Relaxed structures from a DFT study of a Si vacancy near the interface of SiO2 on relaxed Si0.25Ge0.75(001)

They can include metastable forms and reference structures, such as a clean host or a free molecule. Learned potentials proposed many of the starting structures, and made any amorphous part.

A periodic cell (Ge70H4O72Si65, charge -2), relaxed in r2SCAN:
211
Lattice="11.2212 0 0 0 11.2212 0 0.0683 0.5976 30.4881" pbc="T T T"
O 10.669 5.46 0.107
O 11.168 0.358 0.309
O 5.377 9.308 0.443
O 3.579 11.141 0.41
Ge 6.684 1.184 0.49
Ge 1.713 7.422 0.498
Si 4.817 4.814 0.71
Si 6.692 6.391 0.719
Si 0.984 1.52 0.842
Si 10.107 10.407 0.767
Si 9.656 4.471 0.908
Si 5.893 8.383 1.707
Si 2.782 0.39 1.808
Ge 5.694 2.946 1.934
Ge 2.937 5.812 1.88
Ge 0.115 8.672 1.927
Ge 8.367 0.194 2.007
Ge 11.048 3.03 2.157
Ge 8.337 5.772 2.306
Ge 4.189 1.615 3.323
Ge 1.468 4.421 3.341
Ge 4.324 7.278 3.284
Ge 7.063 9.835 3.307
Ge 1.596 10.044 3.301
Ge 9.883 7.299 3.406
Ge 9.71 1.585 3.541
Ge 7.042 4.215 3.585
Ge 5.611 0.108 4.686
Si 2.93 8.642 4.737
Ge 0.059 0.146 4.756
Si 2.846 3.022 4.753
Ge 0.049 5.816 4.776
Ge 5.598 5.767 4.793
Si 8.496 8.635 4.815
Si 8.451 2.958 4.995
Ge 1.456 1.619 6.139
Ge 7.088 7.195 6.148
Ge 1.491 7.253 6.127
Ge 7.006 1.517 6.199
Si 4.192 4.386 6.164
Si 9.879 4.406 6.201
Si 4.247 9.997 6.151
Si 9.871 9.998 6.173
Ge 5.652 8.623 7.542
Ge 2.87 0.185 7.553
Ge 8.482 0.153 7.582
Ge 0.051 3.017 7.575
Ge 5.601 2.997 7.559
Ge 2.843 5.798 7.559
Ge 8.484 5.791 7.586
Ge 0.045 8.624 7.567
Ge 4.226 1.615 9.022
Ge 9.853 1.613 8.995
Ge 1.465 4.394 9.012
Ge 7.057 4.378 8.995
Ge 4.239 7.223 8.977
Ge 9.859 7.223 9.017
Ge 1.47 10.006 9.009
Ge 7.069 9.989 9.004
Si 2.876 3.04 10.41
Si 8.479 3.012 10.382
Ge 0.031 5.78 10.421
Ge 5.624 5.801 10.399
Si 2.875 8.613 10.395
Si 8.449 8.617 10.391
Ge 0.047 11.424 10.417
Ge 5.657 11.412 10.416
Si 9.827 9.992 11.726
Ge 1.494 1.655 11.804
Ge 7.087 1.658 11.801
Si 4.232 4.415 11.799
Si 9.833 4.375 11.767
Ge 1.497 7.186 11.797
Ge 7.037 7.247 11.796
Si 4.251 9.989 11.758
Ge 8.417 5.75 13.13
Ge 11.205 8.591 13.091
Ge 0.077 3.097 13.197
Ge 5.671 3.108 13.202
Ge 5.573 8.622 13.239
Ge 2.954 11.437 13.152
Ge 8.499 11.4 13.155
Ge 2.888 5.779 13.28
Ge 1.434 9.995 14.421
Ge 9.916 1.616 14.543
Ge 9.815 7.149 14.527
Ge 4.29 1.704 14.625
Ge 7.081 10.02 14.597
Ge 6.973 4.582 14.718
Ge 1.529 4.346 14.779
Ge 4.255 7.182 14.786
Si 8.487 3.054 15.802
Si 8.494 8.598 15.912
Ge 0.14 11.416 15.931
Si 2.68 8.627 15.955
Ge 5.742 11.484 16.027
Ge 0.038 5.886 16.08
Si 3.021 3.023 16.186
Ge 5.482 5.783 16.413
Si 2.089 1.01 17.043
Si 10.265 9.632 17.027
Ge 3.756 10.457 17.027
Si 7.199 1.787 17.255
Ge 9.908 4.208 17.323
Si 0.759 7.924 17.256
Si 7.074 7.428 17.411
O 6.227 2.934 17.938
H 10.941 3.198 17.857
O 8.239 1.171 18.395
O 8.011 6.536 18.432
O 6.459 8.567 18.492
H 3.963 10.145 18.511
O 9.745 10.14 18.524
O 1.896 0.893 18.728
O 0.807 7.754 18.927
O 3.961 4.373 19.021
Si 5.171 3.242 19.122
Si 8.884 5.374 19.114
O 4.36 1.847 19.332
O 1.417 5.308 19.349
Si 8.883 11.233 19.328
Si 2.839 1.57 19.833
Si 2.617 4.425 19.936
O 10.134 6.071 19.91
Si 0.466 6.508 19.894
Si 6.612 9.222 19.953
O 7.605 10.496 20.011
O 2.08 2.944 20.225
O 7.958 4.622 20.247
O 9.894 0.666 20.454
O 5.151 9.692 20.544
Si 6.486 4.192 20.799
O 7.187 8.15 21.057
O 3.102 0.774 21.201
O 5.616 5.511 21.221
O 3.893 7.49 21.243
O 3.025 5.01 21.391
O 0.824 6.832 21.444
Si 4.35 8.957 21.75
Si 4.208 6.009 21.804
Si 10.467 11.43 21.9
O 9.955 9.908 22.065
O 6.685 3.291 22.15
O 0.843 11.371 22.227
O 3.035 9.711 22.309
Si 2.446 11.225 22.428
Si 6.925 8.094 22.65
O 5.456 8.742 22.95
O 9.812 1.173 23.021
Si 0.414 6.671 22.986
O 7.033 6.568 23.149
O 10.45 7.693 23.341
O 10.963 5.249 23.388
O 4.196 6.032 23.423
Si 9.634 9.058 23.385
O 8.037 8.899 23.497
Si 6.441 2.991 23.714
O 2.969 0.582 23.858
O 1.73 6.925 23.908
O 5.076 2.162 23.954
O 7.609 2.012 24.236
Si 9.2 1.839 24.348
O 6.419 4.396 24.542
O 9.858 3.274 24.583
Si 7.109 5.868 24.595
Si 3.087 6.337 24.557
Si 10.087 4.851 24.692
O 10.124 9.805 24.7
Si 4.016 1.331 24.845
O 8.686 5.643 24.896
O 2.78 4.963 25.34
O 3.753 7.404 25.578
O 9.5 0.931 25.652
O 3.191 2.403 25.727
O 6.388 6.888 25.655
Si 10.257 10.766 25.95
O 4.751 11.547 25.906
O 10.969 5.154 26.008
O 0.624 10.992 26.165
Si 3.243 3.857 26.408
Si 5.115 7.562 26.446
O 5.215 9.136 26.853
O 4.696 4.197 27.034
Si 4.511 10.57 27.195
O 9.631 10.058 27.267
O 2.904 10.438 27.37
Si 10.761 5.095 27.599
Si 1.444 11.078 27.555
O 2.252 3.859 27.662
O 5.004 6.707 27.82
O 1.428 1.397 27.992
O 9.26 5.594 27.964
O 10.993 3.574 28.16
Si 5.26 5.151 28.21
O 6.829 4.766 28.314
O 0.616 6.124 28.253
Si 1.235 2.918 28.465
O 0.646 10.191 28.65
O 5.054 11.164 28.625
Si 10.316 9.693 28.685
O 10.346 8.12 28.994
Si 8.09 5.438 29.066
Si 0.234 7.048 29.54
O 4.549 4.923 29.643
H 7.425 2.328 29.722
O 7.549 6.84 29.72
O 9.51 10.454 29.855
O 1.579 2.97 30.032
O 8.678 4.48 30.251
Si 5.108 11.35 30.268
H 2.774 9.028 30.411

A periodic cell (Ge70H4O72Si65, charge -1, net moment 1 μB), relaxed in r2SCAN:
211
Lattice="11.2212 0 0 0 11.2212 0 0.0683 0.5976 30.4881" pbc="T T T"
O 10.691 5.458 0.118
O 11.175 0.363 0.319
O 3.584 11.149 0.421
Ge 6.688 1.188 0.489
Ge 1.721 7.431 0.498
O 5.377 9.314 0.46
Si 4.823 4.822 0.714
Si 6.697 6.398 0.723
Si 0.989 1.528 0.844
Si 10.112 10.413 0.77
Si 9.664 4.477 0.91
Si 5.898 8.388 1.717
Si 2.786 0.4 1.814
Ge 5.702 2.952 1.934
Ge 2.943 5.822 1.881
Ge 0.122 8.679 1.928
Ge 8.372 0.201 2.008
Ge 11.053 3.036 2.162
Ge 8.346 5.781 2.307
Ge 4.198 1.625 3.327
Ge 1.477 4.428 3.341
Ge 4.328 7.282 3.29
Ge 7.072 9.842 3.312
Ge 1.602 10.051 3.303
Ge 9.892 7.307 3.407
Ge 9.715 1.59 3.542
Ge 7.051 4.222 3.583
Ge 5.617 0.114 4.687
Si 2.937 8.65 4.739
Ge 0.065 0.152 4.755
Si 2.855 3.031 4.758
Ge 0.056 5.822 4.775
Ge 5.607 5.773 4.793
Si 8.505 8.642 4.817
Si 8.459 2.965 4.995
Ge 1.462 1.626 6.136
Ge 7.095 7.202 6.147
Ge 1.497 7.259 6.125
Ge 7.014 1.524 6.197
Si 4.205 4.395 6.169
Si 9.887 4.413 6.199
Si 4.254 10.004 6.151
Si 9.879 10.005 6.174
Ge 2.877 0.194 7.549
Ge 5.66 8.631 7.541
Ge 8.489 0.16 7.579
Ge 0.059 3.024 7.571
Ge 5.614 3.003 7.559
Ge 2.851 5.808 7.558
Ge 8.493 5.799 7.582
Ge 0.053 8.63 7.566
Ge 4.234 1.623 9.015
Ge 9.863 1.619 8.991
Ge 1.473 4.401 9.005
Ge 7.072 4.384 8.993
Ge 4.247 7.234 8.976
Ge 9.865 7.23 9.013
Ge 1.478 10.014 9.003
Ge 7.078 9.996 9.001
Ge 0.05 0.204 10.413
Ge 5.667 0.203 10.41
Si 2.885 3.048 10.402
Si 8.496 3.017 10.381
Ge 0.043 5.788 10.412
Ge 5.635 5.809 10.392
Si 2.882 8.626 10.392
Si 8.457 8.623 10.388
Si 9.834 9.996 11.726
Ge 1.503 1.66 11.791
Ge 7.101 1.663 11.795
Si 4.242 4.421 11.788
Si 9.851 4.386 11.765
Ge 1.5 7.198 11.787
Ge 7.047 7.251 11.789
Si 4.266 9.999 11.751
Ge 8.428 5.756 13.123
Ge 11.207 8.592 13.091
Ge 2.941 11.426 13.141
Ge 0.08 3.082 13.194
Ge 5.699 3.134 13.187
Ge 5.585 8.628 13.228
Ge 8.505 11.402 13.152
Ge 2.917 5.809 13.26
Ge 1.439 9.987 14.428
Ge 9.911 1.621 14.549
Ge 9.816 7.153 14.526
Ge 4.351 1.669 14.573
Ge 7.089 10.017 14.59
Ge 1.494 4.428 14.739
Ge 6.992 4.595 14.718
Ge 4.27 7.2 14.78
Si 8.487 3.055 15.81
Si 8.486 8.59 15.911
Ge 0.12 11.397 15.924
Si 2.835 2.843 16.007
Si 2.679 8.615 15.963
Ge 5.756 11.468 16.035
Ge 11.233 5.895 16.105
Ge 5.489 5.792 16.395
Si 10.254 9.619 17.047
Ge 3.787 10.42 17.041
Si 2.057 0.892 17.126
Si 7.199 1.782 17.261
Ge 9.909 4.192 17.337
Si 0.757 7.921 17.276
Si 7.072 7.418 17.416
O 6.19 2.914 17.913
H 10.953 3.184 17.852
O 8.234 1.175 18.402
O 8.018 6.521 18.418
O 6.457 8.556 18.488
H 3.996 10.121 18.524
O 9.739 10.144 18.531
O 1.881 0.818 18.793
O 3.911 4.316 18.912
O 0.789 7.75 18.941
Si 5.145 3.22 19.108
Si 8.876 5.358 19.12
O 4.331 1.821 19.307
O 1.399 5.302 19.304
Si 8.876 11.235 19.343
Si 2.829 1.555 19.868
Si 2.598 4.409 19.878
O 10.122 6.055 19.915
Si 0.456 6.49 19.898
Si 6.607 9.212 19.954
O 7.592 10.493 20.003
O 2.046 2.934 20.175
O 7.931 4.595 20.221
O 9.888 0.666 20.461
O 5.143 9.682 20.532
Si 6.454 4.193 20.786
O 7.185 8.141 21.051
O 5.606 5.534 21.169
O 3.866 7.493 21.224
O 3.117 0.824 21.259
O 3.043 4.989 21.317
O 0.831 6.782 21.444
Si 4.34 8.952 21.742
Si 4.193 6.009 21.77
Si 10.466 11.431 21.911
O 6.629 3.298 22.136
O 9.947 9.913 22.074
O 0.845 11.371 22.218
O 3.03 9.719 22.292
Si 2.444 11.228 22.455
Si 6.92 8.08 22.647
O 5.447 8.725 22.935
O 9.821 1.184 23.024
Si 0.402 6.645 22.988
O 7.021 6.552 23.139
O 10.438 7.676 23.305
O 10.947 5.226 23.392
O 4.169 6.007 23.384
Si 9.63 9.045 23.386
O 8.031 8.886 23.491
Si 6.416 2.989 23.706
O 2.958 0.557 23.893
O 1.717 6.903 23.907
O 5.062 2.146 23.954
O 7.605 2.026 24.202
Si 9.19 1.833 24.353
O 6.394 4.393 24.535
Si 3.084 6.32 24.544
O 9.863 3.255 24.628
Si 7.098 5.858 24.592
Si 10.079 4.836 24.705
O 10.13 9.768 24.71
Si 4.014 1.32 24.864
O 8.673 5.622 24.891
O 2.795 4.948 25.334
O 3.758 7.394 25.548
O 9.454 0.893 25.64
O 6.385 6.886 25.647
O 3.189 2.392 25.743
O 4.763 11.543 25.918
O 10.965 5.169 26.011
Si 10.239 10.746 25.952
O 0.601 11.004 26.168
Si 3.246 3.849 26.416
Si 5.108 7.556 26.436
O 5.198 9.127 26.853
O 4.699 4.181 27.046
Si 4.503 10.564 27.201
O 9.621 10.04 27.273
O 2.893 10.45 27.363
Si 10.761 5.108 27.603
Si 1.431 11.086 27.553
O 2.248 3.866 27.664
O 4.992 6.698 27.807
O 1.416 1.404 27.997
O 9.262 5.61 27.969
O 10.991 3.588 28.166
Si 5.26 5.148 28.212
O 6.832 4.774 28.319
O 0.619 6.138 28.254
Si 1.23 2.926 28.467
O 0.641 10.192 28.649
O 5.046 11.15 28.634
Si 10.312 9.692 28.692
O 10.343 8.123 29.022
Si 8.092 5.448 29.068
Si 0.24 7.053 29.546
H 7.434 2.337 29.728
O 4.554 4.93 29.651
O 7.548 6.849 29.725
O 9.51 10.463 29.861
O 1.58 2.977 30.034
O 8.682 4.492 30.256
Si 5.108 11.35 30.272
H 2.782 9.04 30.416

A periodic cell (Ge70H4O72Si65), relaxed in r2SCAN:
211
Lattice="11.2212 0 0 0 11.2212 0 0.0683 0.5976 30.4881" pbc="T T T"
O 10.685 5.464 0.126
O 11.172 0.36 0.324
O 3.585 11.148 0.426
Ge 6.687 1.186 0.487
Ge 1.717 7.428 0.491
O 5.376 9.314 0.464
Si 4.818 4.816 0.711
Si 6.694 6.392 0.719
Si 0.987 1.526 0.843
Si 10.108 10.409 0.764
Si 9.661 4.476 0.909
Si 5.897 8.384 1.713
Si 2.784 0.398 1.813
Ge 5.7 2.948 1.93
Ge 2.938 5.819 1.875
Ge 0.12 8.675 1.922
Ge 8.37 0.198 2.003
Ge 11.051 3.034 2.162
Ge 8.34 5.777 2.308
Ge 4.197 1.624 3.325
Ge 1.477 4.426 3.337
Ge 4.323 7.274 3.286
Ge 7.072 9.84 3.307
Ge 1.598 10.046 3.298
Ge 9.888 7.305 3.401
Ge 9.713 1.586 3.537
Ge 7.046 4.215 3.58
Ge 0.062 0.148 4.749
Ge 5.615 0.11 4.68
Si 2.935 8.646 4.732
Si 2.855 3.03 4.755
Ge 0.054 5.819 4.767
Ge 5.602 5.767 4.789
Si 8.504 8.64 4.813
Si 8.457 2.961 4.989
Ge 1.46 1.624 6.127
Ge 7.088 7.197 6.136
Ge 1.492 7.258 6.117
Si 4.252 10.001 6.143
Ge 7.013 1.518 6.189
Si 4.202 4.391 6.174
Si 9.885 4.41 6.19
Si 9.878 10.003 6.171
Ge 2.873 0.191 7.536
Ge 5.657 8.628 7.529
Ge 8.488 0.157 7.573
Ge 0.057 3.021 7.56
Ge 5.617 2.992 7.556
Ge 2.844 5.812 7.553
Ge 8.488 5.796 7.567
Ge 0.052 8.628 7.56
Ge 4.23 1.612 9.005
Ge 9.864 1.618 8.979
Ge 1.466 4.401 8.995
Ge 7.075 4.381 8.981
Ge 4.241 7.24 8.967
Ge 9.855 7.227 8.997
Ge 1.477 10.016 8.992
Ge 7.074 9.988 8.988
Si 2.883 3.047 10.384
Si 8.502 3.014 10.371
Ge 0.027 5.789 10.396
Ge 5.631 5.806 10.369
Si 2.875 8.633 10.386
Si 8.457 8.623 10.378
Ge 0.05 11.423 10.402
Ge 5.664 11.408 10.398
Si 9.832 9.997 11.718
Ge 7.107 1.644 11.764
Ge 1.501 1.667 11.774
Si 4.239 4.424 11.762
Si 9.852 4.382 11.759
Ge 1.476 7.209 11.762
Ge 7.036 7.246 11.766
Si 4.258 10 11.758
Ge 5.691 3.103 13.13
Ge 8.434 5.775 13.101
Ge 11.2 8.6 13.094
Ge 2.93 11.439 13.135
Ge 8.506 11.397 13.144
Ge 0.088 3.081 13.186
Ge 2.875 5.8 13.209
Ge 5.6 8.628 13.22
Ge 1.433 10.005 14.426
Ge 9.917 1.618 14.537
Ge 9.811 7.148 14.53
Ge 4.354 1.688 14.561
Ge 7.016 4.521 14.646
Ge 7.085 10.022 14.59
Ge 1.501 4.437 14.731
Ge 4.188 7.219 14.715
Si 8.507 3.046 15.817
Si 8.463 8.575 15.907
Ge 0.14 11.429 15.927
Si 2.987 3.006 16.014
Si 2.672 8.647 15.977
Ge 5.767 11.492 16.025
Ge 11.24 5.898 16.104
Ge 5.514 5.791 16.198
Ge 3.802 10.459 17.03
Si 2.116 0.989 17.099
Si 10.25 9.634 17.052
Si 7.202 1.802 17.27
Ge 9.93 4.189 17.34
Si 0.751 7.929 17.277
Si 7.06 7.38 17.464
H 10.977 3.173 17.828
O 6.203 2.952 17.912
O 8.228 1.185 18.408
O 8.001 6.463 18.42
O 6.437 8.512 18.507
H 4.002 10.165 18.515
O 9.729 10.151 18.529
O 1.908 0.86 18.755
O 3.956 4.348 18.928
O 0.785 7.765 18.937
Si 5.172 3.231 19.133
Si 8.897 5.328 19.142
O 4.35 1.834 19.305
O 1.433 5.33 19.302
Si 8.865 11.239 19.349
Si 2.843 1.571 19.863
Si 2.628 4.434 19.885
O 10.139 6.059 19.9
Si 0.473 6.502 19.904
Si 6.592 9.203 19.971
O 7.572 10.485 19.974
O 2.071 2.957 20.157
O 7.958 4.576 20.248
O 9.873 0.668 20.464
O 5.129 9.678 20.531
Si 6.478 4.184 20.822
O 7.182 8.144 21.064
O 3.108 0.819 21.242
O 5.624 5.525 21.182
O 3.884 7.488 21.243
O 3.06 4.994 21.333
O 0.836 6.797 21.446
Si 4.215 6.007 21.795
Si 4.336 8.955 21.757
Si 10.457 11.433 21.917
O 9.94 9.912 22.064
O 6.65 3.289 22.164
O 0.839 11.379 22.209
O 3.022 9.722 22.29
Si 2.438 11.234 22.45
Si 6.92 8.087 22.666
O 5.45 8.746 22.945
O 9.808 1.18 23.027
Si 0.418 6.66 22.997
O 7.01 6.558 23.152
O 10.459 7.695 23.318
O 10.962 5.242 23.394
O 4.189 6.001 23.406
Si 9.637 9.055 23.39
O 8.04 8.886 23.501
Si 6.426 2.984 23.738
O 2.958 0.57 23.881
O 1.74 6.916 23.903
O 5.059 2.16 23.969
O 7.597 2 24.233
Si 9.189 1.836 24.361
O 9.839 3.274 24.591
O 6.423 4.392 24.556
Si 7.11 5.866 24.607
Si 3.094 6.323 24.558
Si 10.084 4.848 24.701
O 10.134 9.805 24.697
Si 4.006 1.325 24.868
O 8.69 5.655 24.889
O 2.787 4.952 25.341
O 3.768 7.397 25.56
O 9.491 0.921 25.656
O 3.176 2.393 25.745
O 6.395 6.89 25.663
O 4.749 11.541 25.919
O 10.968 5.15 26.013
Si 10.256 10.76 25.956
O 0.62 10.995 26.175
Si 3.239 3.85 26.419
Si 5.116 7.559 26.451
O 5.209 9.13 26.864
O 4.694 4.182 27.043
Si 4.507 10.564 27.206
O 9.628 10.044 27.268
O 2.9 10.438 27.385
Si 10.759 5.094 27.605
Si 1.44 11.079 27.566
O 2.244 3.865 27.67
O 4.996 6.698 27.819
O 1.424 1.397 28.01
O 9.26 5.599 27.968
O 10.988 3.577 28.173
Si 5.257 5.144 28.212
O 6.828 4.764 28.324
O 0.613 6.128 28.258
Si 1.23 2.921 28.471
O 5.054 11.158 28.637
Si 10.311 9.691 28.688
O 0.641 10.189 28.66
O 10.338 8.12 29.016
Si 8.089 5.44 29.067
Si 0.231 7.05 29.542
H 7.438 2.338 29.731
O 4.549 4.922 29.651
O 7.548 6.843 29.726
O 9.506 10.459 29.859
O 1.58 2.978 30.04
O 8.681 4.488 30.259
Si 5.109 11.35 30.272
H 2.784 9.039 30.427

A periodic cell (Ge70H4O72Si65, charge -2), relaxed in r2SCAN:
211
Lattice="11.2212 0 0 0 11.2212 0 0.0683 0.5976 30.4881" pbc="T T T"
O 10.592 5.561 0.111
O 11.127 0.338 0.325
O 5.377 9.304 0.427
O 3.577 11.133 0.397
Ge 6.665 1.184 0.481
Ge 1.675 7.437 0.493
Si 4.799 4.827 0.688
Si 6.686 6.39 0.711
Si 0.967 1.506 0.778
Si 10.083 10.386 0.81
Si 9.648 4.5 0.905
Si 5.88 8.388 1.702
Si 2.763 0.395 1.781
Ge 5.663 2.952 1.923
Ge 2.916 5.828 1.871
Ge 8.338 0.203 2.019
Ge 0.095 8.667 1.963
Ge 11.063 3.044 2.114
Ge 8.31 5.767 2.318
Ge 4.153 1.626 3.319
Ge 1.45 4.437 3.344
Ge 4.296 7.294 3.285
Ge 7.028 9.849 3.321
Ge 1.575 10.065 3.309
Ge 9.847 7.302 3.429
Ge 9.697 1.619 3.522
Ge 6.999 4.222 3.593
Ge 5.571 0.124 4.702
Si 2.902 8.661 4.75
Ge 0.025 0.168 4.76
Si 2.817 3.034 4.767
Ge 0.018 5.822 4.794
Ge 5.56 5.781 4.806
Si 8.46 8.648 4.834
Si 8.423 2.974 4.999
Ge 1.454 7.272 6.146
Ge 6.971 1.537 6.217
Ge 1.415 1.638 6.155
Si 4.158 4.402 6.19
Si 9.838 4.424 6.226
Ge 7.046 7.212 6.169
Si 4.207 10.016 6.176
Si 9.834 10.02 6.19
Ge 2.821 0.206 7.58
Ge 8.441 0.171 7.606
Ge 5.564 3.016 7.596
Ge 11.228 3.031 7.6
Ge 2.804 5.817 7.586
Ge 8.44 5.814 7.618
Ge 5.612 8.643 7.569
Ge 11.224 8.645 7.595
Ge 9.804 1.636 9.03
Ge 1.413 4.418 9.039
Ge 7.02 4.402 9.041
Ge 4.2 7.245 9.009
Ge 1.415 10.036 9.048
Ge 7.02 10.014 9.036
Ge 4.163 1.639 9.062
Ge 9.803 7.257 9.058
Si 8.436 3.029 10.437
Ge 5.583 5.831 10.449
Si 2.831 8.639 10.421
Si 8.391 8.655 10.447
Ge 5.606 0.219 10.452
Ge 11.201 0.23 10.471
Si 2.801 3.066 10.463
Ge 11.193 5.794 10.451
Si 4.183 4.435 11.838
Si 9.787 4.399 11.836
Ge 1.436 7.213 11.803
Si 4.207 10.008 11.797
Si 9.743 10.05 11.801
Ge 1.396 1.698 11.88
Ge 7.029 1.681 11.854
Ge 6.986 7.284 11.865
Ge 11.145 8.614 13.096
Ge 8.368 5.775 13.193
Ge 2.891 11.463 13.159
Ge 5.62 3.137 13.259
Ge 11.168 3.101 13.35
Ge 2.831 5.816 13.287
Ge 5.534 8.676 13.324
Ge 8.397 11.443 13.273
Ge 1.362 10.036 14.402
Ge 4.301 1.631 14.638
Ge 9.791 7.179 14.561
Ge 9.679 1.713 14.768
Ge 1.456 4.447 14.822
Ge 6.931 4.601 14.791
Ge 4.162 7.215 14.807
Ge 6.967 10.103 14.76
Si 8.435 8.598 15.93
Si 2.623 8.703 15.936
Ge 11.217 11.406 15.894
Si 2.832 2.853 16.084
Si 8.261 3.163 16.181
Ge 11.229 5.966 16.164
Ge 5.736 0.444 16.301
Ge 5.416 5.793 16.409
Si 1.901 0.9 17.1
Si 10.187 9.651 17.081
Ge 3.696 10.489 17.064
Si 0.771 8.017 17.269
Si 7.013 7.403 17.404
Ge 9.911 4.33 17.473
Si 4.39 3.342 17.837
H 10.935 3.278 17.933
Si 6.853 2.342 17.961
O 7.838 6.442 18.439
O 6.463 8.618 18.415
O 8.069 1.268 18.544
O 9.689 10.289 18.517
H 3.776 10.125 18.551
O 1.64 0.903 18.759
O 3.583 4.524 18.767
O 4.033 2.03 18.886
O 1.03 7.875 18.915
Si 8.945 5.596 19.241
Si 8.812 11.338 19.38
O 6.691 3.159 19.464
O 1.121 5.343 19.503
Si 2.715 1.644 19.722
O 10.07 6.621 19.831
Si 2.425 4.476 19.888
Si 0.454 6.753 19.923
Si 6.633 9.209 19.902
O 7.631 10.459 20.076
O 1.941 2.978 20.222
O 9.873 0.719 20.498
O 5.174 9.668 20.474
O 8.219 4.93 20.551
Si 6.826 4.111 20.746
O 7.17 8.045 20.931
O 3.21 0.822 21.026
O 5.577 5.145 20.955
O 4.115 7.389 21.22
O 2.974 5.063 21.291
O 0.81 7.139 21.453
Si 4.316 5.844 21.675
Si 4.439 8.904 21.694
Si 10.568 11.474 21.884
O 6.874 3.243 22.128
O 10.028 9.97 22.119
O 0.966 11.377 22.07
O 3.118 9.7 22.177
Si 2.575 11.24 22.261
Si 6.967 7.983 22.53
O 5.566 8.753 22.889
O 6.924 6.446 23.019
Si 0.56 6.877 23.013
O 10.06 1.237 23.061
O 11.03 5.476 23.33
O 4.33 5.805 23.307
O 8.181 8.62 23.347
Si 9.692 9.123 23.435
O 10.809 7.997 23.641
O 3.112 0.586 23.699
Si 6.611 2.942 23.687
O 1.967 6.929 23.788
O 5.246 2.112 23.927
O 7.782 1.967 24.226
Si 9.387 1.938 24.337
O 9.92 3.439 24.427
Si 3.263 6.249 24.439
O 6.587 4.337 24.544
Si 7.163 5.857 24.507
Si 10.155 5.005 24.605
O 9.697 10.027 24.746
Si 4.119 1.302 24.752
O 8.758 5.799 24.76
O 2.862 4.942 25.291
O 3.92 7.348 25.426
O 3.274 2.378 25.615
O 6.497 6.884 25.594
O 9.786 1.179 25.717
O 4.777 11.501 25.854
O 10.985 5.253 25.969
Si 10.231 10.871 25.969
O 0.628 10.764 26.085
Si 3.292 3.81 26.343
Si 5.212 7.538 26.373
O 5.253 9.108 26.817
O 4.719 4.143 27.029
Si 4.532 10.538 27.15
O 9.598 10.247 27.327
O 2.922 10.397 27.323
Si 1.445 11.005 27.466
O 2.254 3.791 27.56
Si 10.758 5.104 27.553
O 5.059 6.675 27.738
O 1.36 1.357 27.787
O 9.255 5.588 27.938
O 10.982 3.56 28.045
Si 5.275 5.129 28.181
Si 1.205 2.86 28.332
O 6.838 4.733 28.327
O 0.613 6.085 28.282
O 0.657 10.214 28.644
O 5.048 11.138 28.594
Si 10.318 9.737 28.681
O 10.358 8.141 28.87
Si 8.097 5.43 29.054
Si 0.203 7.075 29.508
O 4.539 4.957 29.614
H 7.423 2.34 29.729
O 7.547 6.829 29.714
O 1.539 2.865 29.907
O 9.509 10.395 29.909
O 8.696 4.48 30.243
Si 5.1 11.339 30.238
H 2.742 9.054 30.434
